Computed values

the uncharged aqueous species [Pt(C2H3O2)(OH)(H2O)2] (square planar, singlet, ligand bound by 1 carboxyl O; ligand, in any protonation state: acetate) was studied in B3LYP-D4/C-PCM with no outer waters, where its length of the O–H bond to the most positive H atom equals 0.975 Å, its zero-point energy correction equals 301.0 kJ/mol and its CN of Pt equals 4. Within B3LYP-D4/C-PCM with no outer waters, the triply charged cation [Bi(C3H4N2)2(H2O)6]³⁺ in water (distorted dodecahedral, singlet, ligand bound by 2 ring N, protonated at ring N ×2; ligand, in any protonation state: pyrazole) is found to have a length of the O–H bond to the most positive H atom of 0.972 Å, a zero-point energy correction of 767.1 kJ/mol and a CN of Bi of 8. Within B3LYP-D4/C-PCM with no outer waters, the uncharged aqueous species [Ru(H2PO4)3(H2O)3] (octahedral, doublet, ligand bound by 3 phosphoryl O, protonated at phosphoryl O ×6; ligand, in any protonation state: phosphate) is found to have a length of the O–H bond to the most positive H atom of 0.974 Å, a zero-point energy correction of 511.2 kJ/mol and a CN of Ru of 6.